First-principles data

Compound  Symmetry  System  Method  Remark  Result
bond-breaking step CH₃CH(CH₃)OH* → CH₃CH(CH₂)OH* + hydrogen adatom on ruthenium (0001) with a preadsorbed CH₂CHCHCH₂ density of 2.0 nm⁻²  -  periodic surface cell of 1.02 square nanometres  harmonic transition-state theory on r²SCAN+rVV10//rev-vdW-DF2  the same calculation in rev-vdW-DF2 missed its lab check on clean surfaces' barriers; any barrier to entering the layer is left out; may be too fast, as any rise to the separated fragments isn't counted  log10 of the probability of reaction per impinging gas molecule at 300 °C, provided the layer does not block it -3.1
rutile TiO₂  -  Ag(Ti), in the q = -3 charge state  DFT (r2SCAN)  -  O Bader charge averaged over 2 atoms located 2.1 Å from the center of the defect -1.07 e; O Bader charge averaged over 4 atoms located 2.3 Å from the center of the defect -1.08 e; Ti Bader charge averaged over 2 atoms located 2.9 Å from the center of the defect 2.31 e; O Bader charge averaged over 4 atoms located 3.5 Å from the center of the defect -1.19 e; Ti Bader charge averaged over 4 atoms located 3.5 Å from the center of the defect 2.30 e; Ti Bader charge averaged over 2 atoms located 3.6 Å from the center of the defect 2.30 e
GaAs  F-43m  ordered alloy with Se on 1 of 8 As sites, neutral Ga8As7Se cell of symmetry F-43m, in tension along [111], other stresses relaxed  DFT (r2SCAN)  -  true axial stress σt under 1% tensile strain 0.82 GPa; true axial stress σt under 2.5% tensile strain 2.22 GPa; true axial stress σt under 5% tensile strain 4.51 GPa; true axial stress σt under 7.5% tensile strain 6.76 GPa; true axial stress σt under 10% tensile strain 8.63 GPa; true axial stress σt under 12.5% tensile strain 9.95 GPa
4H-SiC  -  Mg(Si)-Oᵢ pair, most stable geometry for each charge state  DFT (r2SCAN)  not checked against measurements  relaxation volume in charge state 0 16.0 Å^3; rate of change of formation energy with (001) in-plane biaxial tensile strain at charge 0 -337 meV/%; dE_f/dε for uniaxial stress ∥ [100] (ε > 0 in tension, q = 0, min. over orientations) -142 meV/%; strain derivative of the defect formation energy for uniaxial stress along [100] (tensile strain positive), charge state 0, maximum over defect orientations -122 meV/%